First-principles data

Q: What does WC give for Si3CO8 (C2) (remark: doubtful: it includes the strain energy of another functional's geometry)?
A: The energy of mixing ΔE_mix (reference states: SiO2 and CO2, both in space group P1) is 41.13 meV/atom.

Task: estimate the DFT-HSE06 result for SiCO4 (P1).
Answer: energy of mixing ΔE_mix (reference states: SiO2 and CO2, both in space group P1) 31.52 meV/atom

Q: What does DFT-r2SCAN give for SiC3O8 (C2) (remark: doubtful: the cell and its end members may not have kept one structure)?
A: The energy of mixing ΔE_mix (reference states: SiO2 and CO2, both in space group P1) is 23.76 meV/atom.